DFT results

| Formula | Space group | System | Functional | ZPL position for hole capture by a center of charge -2 [eV] | Franck–Condon relaxation energy on hole trapping by the -2 charge state [eV] | Average phonon energy ⟨ħω⟩ for hole trapping at a defect of charge -2 [meV] | Huang–Rhys factor (lower bound) for hole capture in the -2 charge state | Classical barrier ΔE_b for non-radiative hole capture in the -2 charge state [eV] | Luminescence band maximum for radiative capture of a hole by the defect with charge -2 [eV] |
|---|---|---|---|---|---|---|---|---|---|
| ZrSiO4 | I41/amd | palladium replacing silicon | DD-RSH-CAM | 4.20 | 1.16 | 71 | 16.4 | 2.01 | 3.05 |